Computed values

Formula & Case & Method & HOMO energy referenced to vacuum at the atom-bearing face [eV] & LUMO energy relative to the vacuum level on the atom's side [eV] \\
\hline
one Zn atom on unsupported monolayer h-BN with a four-atom pore (one N and its three neighbours missing) & where it lands, in a periodic sheet of 68 atoms & r²SCAN+rVV10 & -6.04 & -5.43 \\